Simulation summary

r2SCAN gives S-doped Σ7 (321)[-111] symmetric tilt grain boundary in fcc Cu (one segregated atom for every 0.96 nm² of boundary) (remark: not checked against measurements) an E_seg^FS (substitutional site in bulk Cu → most stable site on either fracture surface, negative = bound) of -2.56 eV.

r2SCAN predicts that Al at the coincidence interface of Cu(111) with Ru(0001) (one solute atom per 0.72 nm², matched at 13:12 surface cells, rotated by 16.1°, Ru strained by -2.7% and -2.7%) (remark: not checked against measurements; an idealized interface, with no sites tried inside the Ru; the conductor would break within itself first) has an E(solute on Ru fracture surface) − E(substitutional solute in bulk Cu) of 0.36 eV.

r2SCAN gives Au at the coincidence interface between Cu(111) and bcc Ta(110) (interfacial solute density of one atom per 0.78 nm², 14:10 surface cells in coincidence at 10.2°, tantalum layer strained by 3.1% and -2.7%) (remark: not checked against measurements; an idealized interface, with no sites tried inside the Ta; the conductor would break within itself first) an E(solute on Ta fracture surface) − E(substitutional solute in bulk Cu) of -1.09 eV.

r2SCAN gives Mn segregant at the N-terminated Cu(111)/WC-type TaN(0001) coincidence interface (0.66 nm² of interface per solute atom, surface cell ratio 4:3, relative rotation 30°, residual TaN strain -0.6% / -0.6%) (remark: not checked against measurements; an idealized interface, with no sites tried inside the TaN; the fracture surfaces are metastable) a ΔE_seg (free surface) for a solute moving from a bulk Cu substitutional site onto the TaN fracture surface, negative if bound of -1.68 eV.

r2SCAN predicts that Pd at the coincidence interface of Cu(111) with Ti-terminated TiN(111) (one solute atom per 0.66 nm², matched at 4:3 surface cells, rotated by 30°, TiN strained by -2.4% and -2.4%) (remark: not checked against measurements; an idealized interface, with no sites tried inside the TiN; the conductor would break within itself first) has a surface segregation energy, substitutional solute in bulk Cu to the Cu fracture surface, negative if bound of -0.18 eV.

r2SCAN+rVV10 gives interfacial Sn in the Cu(111)/two-layer graphene coincidence supercell (area per solute 0.66 nm², commensurate at 12:13 surface cells, twist angle of 16.1°, in-plane strains of -1.5% and -1.5% in the graphene) (remark: not checked against measurements; an idealized interface, with no sites tried inside the graphene) a free-surface segregation energy from a substitutional site in bulk Cu (negative if bound) (solute on the graphene fracture surface) of 2.55 eV.

r2SCAN gives Ni at the coincidence interface of Cu(111) with cubic (3C) SiC(111) terminated by Si (0.72 nm² of interface per solute atom, surface cell ratio 13:9, relative rotation 13.9°, residual SiC strain -1.4% / -1.4%) (remark: not checked against measurements; an idealized interface, with no sites tried inside the SiC; the conductor would break within itself first; includes a transfer of charge that parted faces wouldn't have) a ΔE_seg (free surface) for a solute moving from a bulk Cu substitutional site onto the SiC fracture surface, negative if bound of 0.22 eV.

r2SCAN predicts that zirconium at the coincidence interface joining the (111) face of copper to the tantalum-terminated (0001) face of trigonal Ta2N (0.72 nm² of interface per solute atom, surface cell ratio 13:9, relative rotation 13.9°, residual Ta2N strain -1.2% / -1.2%) (remark: not checked against measurements; an idealized interface, with no sites tried inside the Ta2N; the conductor would break within itself first) has a surface segregation energy, substitutional solute in bulk Cu to the Cu fracture surface, negative if bound of -0.35 eV.